First-principles data

| crystal | system | method | remark | smallest bond length d(Zn–O) [angstrom] | max. Zn-O bond distance [angstrom] | smallest bond length d(Zn–F) [angstrom] | max. Zn-F bond distance [angstrom] | interatomic distance of the Zn-O bond (substrate to adsorbate) [angstrom] |
|---|---|---|---|---|---|---|---|---|
| wurtzite ZnO(10-10) face after fluorination to 11.9 F atoms per nm² | surface Zn atom (bonded to 2 O and 2 F, and to O of the adsorbate; 2.6 Å below the adsorbate-free surface's top heavy atom) beside reacted acetylacetone (enol) (split into C5H7O2 (on Zn) and H (on O)), θ = 0.75 nm⁻² | r2SCAN+rVV10 | the surface is metastable, as it has a lower form; other products may be lower | 1.96 | 2.02 | 1.98 | 2.00 | 2.13 |